DFT (PBE) predicts that Sn<sub>2</sub>CuNi (No. 164) has a density of states within about 0.2 eV of the Fermi level of 0.389 states/eV per atom and a mean Fermi velocity of 8.684 10⁵ m/s. DFT-LDA gives YMg3Si2 (P6/mmm) a density of states within about 0.2 eV of the Fermi level of 0.461 states/eV per atom. r2SCAN meta-GGA gives PtMo (No. 221) a density of states within about 0.2 eV of the Fermi level of 1.569 states/eV per atom. r²SCAN+D3(BJ)-ATM+SOC predicts that AlIn<sub>2</sub>NAs<sub>2</sub> (No. 44) has a density of states within about 0.2 eV of the Fermi level of 0.047 states/eV per atom. PBE+D3(BJ) gives Hf2TiSe4Te2 (P3m1) (remark: doubtful) a density of states within about 0.2 eV of the Fermi level of 0.247 states/eV per atom. optB86b-vdW predicts that RuIrSi4 (R-3m) (on the lattice of RuCoSi4) has a density of states within about 0.2 eV of the Fermi level of 0.359 states/eV per atom. DFT (PBE) predicts that Ir<sub>2</sub>TiZn (No. 225) (remark: doubtful) has a density of states within about 0.2 eV of the Fermi level of 0.107 states/eV per atom. PW91 predicts that Sn<sub>3</sub>Na (No. 221) (-1.2% uniaxial deformation along [001]) has a density of states within about 0.2 eV of the Fermi level of 0.432 states/eV per atom. DFT-LDA predicts that ordered SnSSe<sub>0.5</sub>Te<sub>0.5</sub> (No. 156) (+1.12% [11-20]/[1-100] shear strain) has a density of states within about 0.2 eV of the Fermi level of 0.242 states/eV per atom. DFT (PBEsol) predicts that PbCdTe2 (R-3m) (-0.5% biaxial strain in the (11-20) plane) has a density of states within about 0.2 eV of the Fermi level of 0.139 states/eV per atom, an energy relative to the unstrained cell of 0.420 meV/atom and a mean in-plane stress, positive in tension of -0.390 GPa. r²SCAN+rVV10 predicts that A15 Nb3Ga (Pm-3n) has a density of states within about 0.2 eV of the Fermi level of 1.429 states/eV per atom. DFT-LDA predicts that GeMoCSn (No. 160) has a density of states within about 0.2 eV of the Fermi level of 0.819 states/eV per atom and a mean Fermi velocity of 4.074 10⁵ m/s. DFT (PBE) gives VTiC<sub>2</sub> (No. 166) (cell parameters taken from TiTaC<sub>2</sub>) a density of states within about 0.2 eV of the Fermi level of 0.470 states/eV per atom. DFT (PBE) predicts that Co<sub>2</sub>RuNb (No. 123) has a density of states within about 0.2 eV of the Fermi level of 1.074 states/eV per atom, a mean Fermi velocity of 3.221 10⁵ m/s, a Drude plasma energy (mean over directions) of 5.202 eV, a Drude plasma energy (in the basal plane) of 4.963 eV, a Drude plasma energy (along c) of 5.650 eV and a resistivity times mean free path, ρλ (mean over directions) of 6.811 10⁻¹⁶ Ω m². DFT (PBEsol) gives Hf<sub>2</sub>NbZrSi<sub>4</sub> (No. 47) (cell parameters taken from ZrNbMo<sub>2</sub>Si<sub>4</sub>) a density of states within about 0.2 eV of the Fermi level of 0.507 states/eV per atom. RPBE predicts that Co<sub>2</sub>RhIr (No. 166) has a density of states within about 0.2 eV of the Fermi level of 1.401 states/eV per atom, a mean Fermi velocity of 3.546 10⁵ m/s, a spin polarisation near the Fermi level of -16.83 % and a largest spin moment on one atom of 1.657 μB. SCAN predicts that ordered TiW<sub>0.5</sub>Mo<sub>0.5</sub>Si<sub>2</sub> (No. 6) (+3% biaxial strain parallel to (001)) has a density of states within about 0.2 eV of the Fermi level of 0.373 states/eV per atom. DFT (PBE) gives WTa<sub>4</sub>C<sub>5</sub> (No. 166) (+0.75% biaxial strain parallel to (0001)) a density of states within about 0.2 eV of the Fermi level of 0.355 states/eV per atom, an energy relative to the unstrained cell of 2.126 meV/atom and a mean in-plane stress, positive in tension of 4.321 GPa. optB88-vdW gives VTaS<sub>5</sub> (No. 25) (+0.75% [100]/[010] shear strain) a density of states within about 0.2 eV of the Fermi level of 0.282 states/eV per atom, an energy relative to the unstrained cell of 0.092 meV/atom and a shear stress of 0.162 GPa. TPSS predicts that Sb<sub>2</sub>S<sub>2</sub>Te (No. 139) (at p = 6 GPa) (remark: doubtful) has a density of states within about 0.2 eV of the Fermi level of 0.107 states/eV per atom. DFT (PBEsol) gives an atomically thin sheet of ordered NbSe<sub>0.5</sub>Te<sub>1.5</sub> (+1.6% uniaxial strain along the shortest lattice vector) a density of states within about 0.2 eV of the Fermi level of 0.895 states/eV per atom, an energy relative to the unstrained cell of 0.967 meV/atom and a uniaxial stress, positive in tension of 0.800 N/m. r2SCAN meta-GGA predicts that Pb2TiNbO6 (P4/mmm) has a density of states within about 0.2 eV of the Fermi level of 0.238 states/eV per atom. SCAN gives CuAgEu<sub>2</sub>As<sub>2</sub> (No. 187) (remark: doubtful) a density of states within about 0.2 eV of the Fermi level of 0.545 states/eV per atom and a spin polarisation near the Fermi level of 99.58 %. DFT (PBEsol) gives V<sub>3</sub>As<sub>2</sub>Se<sub>3</sub> (No. 189) (+3% [0001]/[1-100] shear strain) (remark: not the ground state) a density of states within about 0.2 eV of the Fermi level of 0.777 states/eV per atom, a spin polarisation near the Fermi level of 39.04 %, a largest spin moment on one atom of 0.944 μB, an energy relative to the unstrained cell of 0.864 meV/atom and a shear stress of 0.569 GPa.